DFT results

| crystal | space group | case | theory | result | measured |
|---|---|---|---|---|---|
| Mn-Pd-Au compound MnPdAu | I4mm | - | GGA-PBE | mass per unit volume 12.38 g/cm³; energy above the convex hull of competing phases 22 meV/atom; cohesive energy (E$_{coh}$) 3.73 eV/atom; DOS at the Fermi level 0.34 per eV per atom | - |
| Cs$_{2}$Ga$_{2}$Te$_{3}$Se | Imm2 | - | HSE06 hybrid DFT | theoretical band gap E$_{g}$ 1.91 eV | - |
| LiCoO2 | Fd-3m | - | r2SCAN meta-GGA | mass per unit volume 5.14 g/cm³; energy above the convex hull of competing phases -52 meV/atom; cohesive energy (E$_{coh}$) 4.75 eV/atom | LiCoO2 (layered rhombohedral, R-3m): density 5.05 g/cm³ |
| Sr2CaSnSe4 | Cm | - | r2SCAN meta-GGA | theoretical E$_{g}$^dir 0.93 eV | - |
| SbSeBr | Pnma | - | HSE06+D3 | theoretical band gap E$_{g}$ 1.81 eV | band gap 1.84 eV (SbSI type) |
| barium iridium silicide (BaIr$_{2}$Si$_{2}$) | I4/mmm | - | r2SCAN meta-GGA | net spin moment 0.00 Bohr magnetons per atom | - |
| KBiTi2O6 | Pmma | - | r2SCAN meta-GGA | net spin moment 0.00 Bohr magnetons per atom | - |
| Cd2Ga3CrO8 | R-3m | - | r²SCAN+U | largest atom-resolved magnetic moment 2.49 μB; magnetic polarization J 0.00 T; E(lowest non-FM order) − E(FM) -2 meV per magnetic atom | - |
| NaMgAs | P4/nmm | - | r2SCAN meta-GGA | mass per unit volume 2.96 g/cm³; energy above the convex hull of competing phases -96 meV/atom; cohesive energy (E$_{coh}$) 2.68 eV/atom | - |
| KFeSi2O6 | Fdd2 | - | r²SCAN+U | cell volume per atom 15.9 Å³/atom | - |
| titanium cobalt hydride (TiCoH$_{5}$) | Imm2 | - | r2SCAN meta-GGA | theoretical band gap E$_{g}$ 0.30 eV | - |
| silver copper vanadium fluoride (AgCuVF$_{8}$) | P-1 | - | r²SCAN+U | theoretical E$_{g}$^dir 0.63 eV | - |
| chromium vanadium tungsten oxide (Cr$_{2}$VWO$_{8}$) | Immm | transition: Curie | PBE+U fit to orders | Curie–Weiss temperature Θ$_{CW}$ from exchange parameters fitted to magnetic orderings 100 K; magnon band width W$_{mag}$ (fit to spin configurations) 127 meV; D$_{sw}$ (energy-mapping method) 70 meV Å² | - |
| ScZrAsP | P4/mmm | - | r2SCAN meta-GGA | mass per unit volume 5.18 g/cm³; energy above the convex hull of competing phases 39 meV/atom; cohesive energy (E$_{coh}$) 5.53 eV/atom; DOS at the Fermi level 0.34 per eV per atom | - |
| LiW$_{2}$BO$_{8}$ | Pc | metal: Li | r2SCAN meta-GGA | reductive stability limit versus lithium metal 2.61 V; Q$_{red}$ (first step, Li uptake) 31 mAh/g; anodic limit vs. Li 3.88 V; first-step Li extraction capacity 31 mAh/g | - |
| AlAsO$_{3}$ | R-3 | - | HSE06 hybrid DFT | theoretical E$_{g}$^dir 5.73 eV | - |